Formula	Symmetry	System	Theory	Remark	Surface energy per unit area [J/m^2]
tetragonal Ni₅Co₄(001) surface	I4/mmm	slab thickness = 6.9 Å	EAM (force field)	-	1.97
CdGeN2	I-42d	(110) surface, 3.5 Å film	vdW-DF-C09	doubtful: it includes the strain energy of another functional's geometry	1.70
rhombohedral PdTi₂N(11-20) surface	R-3m	slab thickness = 7.3 Å	DFT-PBEsol	-	2.30
Pt2NiCu9	P-3m1	(0001) surface, 6.3 Å film	DFT-HSE06	doubtful: it includes the strain energy of another functional's geometry	1.33